First-principles data

Li2ClBr (P-4m2) was studied in BLYP+D3, where its mean atomic volume equals 21.8 A^3/atom.